crystal  symmetry  theory  avg. NN distance at the Be site (8 neighbors) [angstrom]
BeP  C2/m  r2SCAN  2.460